Calculated properties

In3Se2S (space group No. 8), two-dimensional structure, layer count 2; HSE06@PBE; calculated lowest direct bandgap 1.873 eV
wurtzite cadmium sulphide (11-20), 8.2-Å-thick slab; PBE; calculated lowest direct bandgap 1.912 eV [experiment: bulk CdS (P63mc): band gap 2.4 eV (bulk)]
SnSSe (space group No. 12), two-dimensional structure, 1 ML; HSE06@PBE; calculated lowest direct bandgap 1.634 eV
In2PSb, (11-20) thin film, t_film ≈ 9 Å, surface ∥ parent {110}_cubic, outermost Sb → As; HSE06; calculated lowest direct bandgap 1.401 eV
LiNbS3 (11-20) (space group No. 148), 6.1-Å-thick slab; HSE06@PBE; calculated lowest direct bandgap 2.149 eV
NaLuO2 (001) (space group No. 141), 10.1-Å-thick slab; PBE; calculated lowest direct bandgap 2.913 eV
Si3GeSn2 (010) (space group No. 44), 8.3 Å slab, dangling bonds saturated with H; r2SCAN; calculated lowest direct bandgap 0.884 eV
CaCdI4 (space group No. 10), two-dimensional structure, layer count 2; PBE+D3; calculated lowest direct bandgap 2.622 eV